With r2SCAN+rVV10, we obtain for a vacuum-separated HfO2 (101) slab containing 8 cation planes and constructed from the non-centrosymmetric orthorhombic structure (space group Pca2_1) (polar axis c, with 1 H2O taken up on each face and 1 × (H⁺ taken off on the positive face and H⁺ added on the negative face) per 36 Å² cell) (remark: not checked against measurements) a polar displacement at the film center normalized to the bulk value (along the bulk polar direction) of 110 %, a magnitude of the lateral cation–anion polar displacement at the film's mid-thickness of 0.214 angstrom and an out-of-plane cation displacement relative to the anions at the slab centre (towards the positive face) of 0.231 angstrom.
With r2SCAN+rVV10, we obtain for a vacuum-separated ZrO2 (001) slab containing 6 cation planes and constructed from the non-centrosymmetric orthorhombic structure (space group Pca2_1) (polar axis c, with 4 H2O taken up on each face and 1 × (H⁺ taken off on the positive face and H⁺ added on the negative face) per 27 Å² cell) (remark: not checked against measurements) a polar displacement at the film center normalized to the bulk value (along the bulk polar direction) of 108 %, a magnitude of the lateral cation–anion polar displacement at the film's mid-thickness of 0.005 angstrom and an out-of-plane cation displacement relative to the anions at the slab centre (towards the positive face) of 0.314 angstrom.
Calculations on a vacuum-separated Hf0.5Zr0.5O2 (010) slab containing 6 cation planes and constructed from the non-centrosymmetric orthorhombic structure (space group Pca2_1) (polar axis c, Hf and Zr in alternate planes, with 2 HF taken up on each face per 27 Å² cell) with r2SCAN+rVV10 (remark: not checked against measurements) yield a polar displacement at the film center normalized to the bulk value (along the bulk polar direction) of 108 %, a magnitude of the lateral cation–anion polar displacement at the film's mid-thickness of 0.310 angstrom and an absolute out-of-plane polar displacement of the cations with respect to the anions at mid-film of 0.000 angstrom.